Calculated properties

At the r2SCAN level, ZnCuS2 [#156] shows a N(E) within ~0.2 eV of E_F of 0.499 states/eV per atom.
At the LDA level, a freestanding sheet of NbSSe [#164] (2L) shows a N(E) within ~0.2 eV of E_F of 0.873 states/eV per atom.
At the r2SCAN level, a (110) film of PtFe (about 8 Å thick) shows a N(E) within ~0.2 eV of E_F of 0.872 states/eV per atom, a spin polarisation of the electronic states near the Fermi level of -59.60 % and a maximum spin magnetic moment on a single atom of 3.323 Bohr magnetons.
According to revPBE, platinum [#225] has a N(E) within ~0.2 eV of E_F of 1.840 states/eV per atom and an average Fermi velocity of 4.205 10⁵ m/s.